Simulation summary

compound & system & theory & remark & mean length of the stretching bonds [Å] & Cartesian force constant between the bond's two atoms (along the bond) [eV/Å²] & share of the named motion in the band [%] \\
\hline
amorphous SiO2 with 4.1 OH per nm² & band of the C-C stretch of CH2 bonded to C and Si (mixed with the C-C stretch of CH3 bonded to C; one mode per cell) at the reacting site after the step O-H* + Si(nPr)Cl3 → O-Si(nPr)Cl2* + HCl, 1.5 nm² cell & r2SCAN+rVV10 & one small patch, and a learned potential made the glass; the product may have lower forms & 1.535 & 16.3 & 26 \\